DFT (r2SCAN) gives rubidium magnesium trifluoride [P63/mmc, hexagonal] a density of 3.49 g/cm³, an energy above competing phases of 84 meV/atom and a cohesive energy of 4.48 eV/atom.